We ran r2SCAN on Ag3AuIn5Sn3 [Cm] and found that its mean distance from the Ag site to its 8 nearest neighbours is 2.877 Å.